| Crystal | Symmetry | Theory | E_form [eV per atom] |
|---|---|---|---|
| In4SeS | Amm2 | PBEsol | -0.30 |
| IrNbSi | F-43m | HSE06 | -0.95 |